First-principles data

formula	symmetry	method	V/N [Å3/atom]
MgCd3O4	Pm-3m	GGA-PBEsol	12.4